Computed values

crystal	symmetry	theory	result
tetragonal IrCuLaP2	I-4m2	HSE06	bulk modulus 136 GPa
orthorhombic V	Fddd	PBEsol	density of states within about 0.2 eV of the Fermi level 1.293 states/eV per atom; mean Fermi velocity 4.038 10⁵ m/s